Computed values

With r2SCAN+rVV10, we obtain for an F atom (in F5W; bonded to W) of the adsorbed product of the step O-H* + WF6 → O-WF5* + HF on germanium (100) surface (2×1) whose dimers each carry one hydrogen atom and one OH group, with all the groups on the same side of the row (0.78 nm⁻² coverage) (remark: the product may have lower forms) an interatomic distance between bonded F and W atoms of 1.87 Å and a height z (z = 0 at the top heavy atom of the adsorbate-free surface) of 1.9 Å.